DFT-PBEsol run on monoclinic hafnium oxide(001) surface (#14), 7.8 Å film (remark: doubtful: the cells may differ in a second way, such as a distortion that only some of them made, so their differences needn't come from the stated change) finished: surface formation energy = 1.6 J/m²
DFT-PBEsol run on Ga2NAs(11-20) surface (#160), 7.1 Å film finished: surface formation energy = 0.3 J/m²
DFT-r2SCAN run on CaMn2P2 (calcium manganese phosphide) (#164), (11-20)-oriented surface, 5.6 Å film (remark: doubtful: it includes the strain energy of another functional's geometry) finished: surface formation energy = 1.1 J/m²
PW91 run on CuAs2 (copper arsenide) (#58), (100)-oriented surface, 11.9 Å film (remark: doubtful: it includes the strain energy of another functional's geometry) finished: surface formation energy = 0.9 J/m²
vdW-DF-C09 run on GeSiO4(001) surface (#4), 7.0 Å film (remark: doubtful: it includes the strain energy of another functional's geometry) finished: surface formation energy = 1.6 J/m²
optB88-vdW run on Al2Ru (Fm-3m), (110) surface, 6.1 Å film (remark: doubtful: it includes the strain energy of another functional's geometry) finished: surface formation energy = 1.6 J/m²
PW91 run on InGa5P3As3 (P31m), (10-10) surface, 12.0 Å film (remark: doubtful: it includes the strain energy of another functional's geometry) finished: surface formation energy = 0.5 J/m²
PET-OMat-S (machine-learned potential) run on MnAu4 intermetallic (#87), (110)-oriented surface, 13.6 Å film finished: surface formation energy = 1.0 J/m²
PET-OMat-S (machine-learned potential) run on Mn2CuSn intermetallic (#40), (100)-oriented surface, 4.3 Å film finished: surface formation energy = 1.0 J/m²
optB88-vdW run on In4GaP5 (Imm2), (100) surface, 8.2 Å film (remark: doubtful: it includes the strain energy of another functional's geometry) finished: surface formation energy = 0.8 J/m²
DFT-PBE run on Ta2AsP(010) surface (#44), 8.6 Å film finished: surface formation energy = 2.6 J/m²
PBEsol+D3(BJ) run on beta-antimony tetroxide(110) surface, 7.9 Å film finished: surface formation energy = 1.6 J/m²
DFT-PBE run on HfMoP (P-62m), (10-10) surface, 12.0 Å film finished: surface formation energy = 2.2 J/m²
DFT-r2SCAN run on BaTeS2(100) surface (#113), 10.8 Å film finished: surface formation energy = 0.4 J/m²
PBE+D4 run on wurtzite boron phosphide(11-20) surface (#186), 4.8 Å film finished: surface formation energy = 2.2 J/m²
PBE+D3(BJ) run on chalcopyrite CuInSe2 (I-42d), (110) surface, 8.3 Å film (remark: doubtful: it includes the strain energy of another functional's geometry) finished: surface formation energy = 0.6 J/m²
MACE-MPA-0 (machine-learned potential) run on Sr2AuC (strontium gold carbide) (#63), (001)-oriented surface, 5.0 Å film finished: surface formation energy = 0.4 J/m²
PET-MAD-S 1.6 (machine-learned potential) run on LaCu2Sn2 intermetallic (#129), (100)-oriented surface, 4.5 Å film finished: surface formation energy = 1.0 J/m²
DFT-r2SCAN run on bismuth oxytelluride(101) surface (#139), 3.8 Å film finished: surface formation energy = 0.4 J/m²
PET-OMat-S (machine-learned potential) run on magnesium zirconate(11-20) surface (#161), 8.0 Å film finished: surface formation energy = 1.4 J/m²
DFT-PBEsol run on Ag2Ni3Sn2 intermetallic (#8), (010)-oriented surface, 8.0 Å film finished: surface formation energy = 1.2 J/m²
DFT-r2SCAN run on HfTiMo2Si4 (hafnium titanium molybdenum silicide) (#12), (100)-oriented surface, 6.3 Å film finished: surface formation energy = 2.3 J/m²
DFT-PBEsol run on rock-salt magnesium sulfide(001) surface, 10.4 Å film finished: surface formation energy = 0.5 J/m²
SevenNet-0 (machine-learned potential) run on CoNiAs2 (Pnnm), (001) surface, 12.7 Å film finished: surface formation energy = 0.9 J/m²